Calculations on gaseous ZnEt(NCO) (name: ethyl(isocyanato)zinc) with r2SCAN-D4//ωB97X-D3(BJ) (remark: not checked against measurements) yield a vertical ionization energy of 9.73 eV, an adiabatic ionization energy of 9.33 eV, an adiabatic electron affinity of 0.36 eV and an anion vertical detachment energy of 1.41 eV.
With optB88-vdW//rev-vdW-DF2, we obtain for the transfer of one hydrogen atom from adsorbed Mo(NH2)(PF3) to the Mo/N-terminated β-Mo2N(001) surface to leave adsorbed Mo(NH)(PF3) (remark: the same calculation in rev-vdW-DF2 missed its lab check) an activation barrier from the adsorbed reactant of 1.20 eV.